First-principles data

When the ligand transfer F* + Sn(CH3)4 → CH3* + SnF(CH3)3, which hands CH3 to a top Si atom (originally bonded to 3 O and 1 F) on α-cristobalite SiO₂(101) with 4.9 F atoms per nm² (lateral cell area of 1.63 nm²) is calculated with ωB97M-V//r2SCAN+rVV10 (remark: r2SCAN+rVV10 missed its lab check on barriers), the barrier height measured from the adsorbed state is 1.83 eV, the apparent activation barrier relative to the separated reactants is 1.40 eV, the backward barrier from the adsorbed product state is 1.72 eV and the maximum energy climb along the path through desorption, from any state to a later one is 1.83 eV.
We ran r2SCAN+rVV10 on the etch step F2(g) → F (on the site's neighbour Si) + F (on the site's own Si), with the surface's Si-Si (the named bond) parted (the first reaction of F2 near the Si-Si chain bond of (*Si)(*SiH)2SiH) on H-covered Si(110) with one adatom bound to each topmost Si (periodic slab with a lateral area of 1.25 nm²) (remark: this method missed its lab check on barriers; another bond may react more easily; no saddle was found) and found that its activation barrier with respect to the path's initial configuration is 0.00 eV.
When the reaction O-H* + (O)2Zr(C5H5)(NMe2)* → (O)3Zr(C5H5)* + HNMe2 (later ligand exchange; following O-H* + ZrCp(NMe2)3 → O-Zr(C5H5)(NMe2)2* + HNMe2 and then O-H* + O-Zr(C5H5)(NMe2)2* → (O)2Zr(C5H5)(NMe2)* + HNMe2; the grafted Zr is bonded to three O of the surface) on monoclinic HfO₂(001) hydroxylated to 7.6 bridging OH/nm² (periodic cell with a 1.06 nm² cross section) is calculated with RPBE//r2SCAN+rVV10 (remark: r2SCAN+rVV10 missed its lab check on barriers; a higher saddle may lie on the way), the reaction barrier is 0.51 eV and the backward activation energy from the adsorbed product complex is 0.43 eV.
When the reaction N-SiMe(NMe2)2* + NH3 → N-SiMe(NH2)(NMe2)* + HNMe2 (co-reactant's ligand exchange; following N-H* + SiMe(NMe2)3 → N-SiMe(NMe2)2* + HNMe2; the grafted Si is bonded to one NH of the surface) on (0001) surface of β-Si₃N₄ covered with NH₂ (6.0 nm⁻²) and NH (6.0 nm⁻²) (periodic cell with a 1.50 nm² cross section) is calculated with HSE06-D3(BJ)//r2SCAN+rVV10 (remark: r2SCAN+rVV10 missed its lab check on barriers), the intrinsic activation energy (adsorbed state to transition state) is 1.72 eV, the transition state energy E_TS referenced to the non-interacting reactants is 1.33 eV and the backward activation energy from the adsorbed product complex is 1.67 eV.